Computed values

YTaGe(100) slab (P4/nmm, #129), 6.0 Å thick film
functional: vdW-DF3-opt1
D(E) averaged from about 0.2 eV below to about 0.2 eV above EF: 1.214 states/eV per atom

BaAu3Ge (P4/nmm, #129)
functional: AM05
remark: doubtful: it includes the strain energy of another functional's geometry
ΔEf: -0.51 eV/atom

NbV5Mo2 (I4/mmm), neutral Nb-on-V antisite (next to 8 V), 32-atom cell, from the pure elements
functional: DFT (r2SCAN)
formation enthalpy: 0.08 eV

NiAgCu4Al2 (R3m), (11-20) surface, 8.3 Å film
functional: hybrid DFT (HSE06)
remark: doubtful: it includes the strain energy of another functional's geometry
specific surface energy: 1.31 J/m²

CuAlGe (F-43m, #216), neutral aluminum self-interstitial (Al_i), supercell size: 24 atoms, reference: pure elements
functional: MS0
remark: doubtful: it includes the strain energy of another functional's geometry
formation enthalpy: 1.82 eV

SrPdTe(11-20) slab (P-6m2, #187), 4.6 Å thick film
functional: r2SCAN+SOC
remark: doubtful: it includes the strain energy of another functional's geometry
specific surface energy: 0.66 J/m²

SrAg2GaS4(100) slab (I-42m, #121), 13.5 Å thick film
functional: HISS
calculated E_gap: 0.00 eV

SiP (R-3m, #166), freestanding sheet, N = 2 layers
functional: PET-MAD-S 1.6+D3(BJ) (machine-learned potential)
cleavage energy Ecl: 0.30 J/m²

Hf2Zr2P3O (Cmmm, #65)
functional: DFT-PBEsol
D(E) averaged from about 0.4 eV below to about 0.4 eV above EF: 0.493 states/eV per atom
formation energy referenced to the Cmmm phases of Zr4P3O and Hf4P3O: -9.147 meV per atom

BeCdSSe (P3m1), (11-20) surface, 5.7 Å film
functional: DFT (r2SCAN)
ionization energy: 6.00 eV

ordered PtTe0.5Se0.5 (P-6m2, #187)
functional: LDA (VWN)
calculated E_gap: 0.00 eV

Ba4GaO (Pmn21)
functional: optB88-vdW
D(E) averaged from about 0.4 eV below to about 0.4 eV above EF: 0.805 states/eV per atom

MnAl3 (P42/mnm)
functional: MACE-MPA-0 (machine-learned potential)
elastic stiffness constant C44: 81.68 GPa
ω_max(Γ) of the simulation cell: 334.0 cm^-1
isotropic Poisson ratio (VRH): 0.243
vL (polycrystal): 6.947 km/s
transverse sound velocity vt of the polycrystalline aggregate: 4.050 km/s
elastic Debye temperature θD: 529.2 K

Mg3ZrCu4 (R-3m, #166), neutral antisite zirconium on the magnesium sublattice (Zr_Mg) (14-fold site), supercell size: 32 atoms, reference: pure elements
functional: hybrid DFT (HSE06)
remark: doubtful: it includes the strain energy of another functional's geometry
formation enthalpy: 0.34 eV

Hf2TiN2O3 (Amm2, #38), neutral hafnium vacancy defect (Vac_Hf) (site 1 of 3), simulation box of 48 atoms
functional: r2SCAN+rVV10
cell spin magnetic moment: 4 Bohr magnetons
largest single-site spin moment (m_max): 1.438 Bohr magnetons

kotulskite (PdTe), tungsten replacing palladium (W_Pd), substitution level 1/16
functional: DFT (r2SCAN)
substitutional energy: 2.25 eV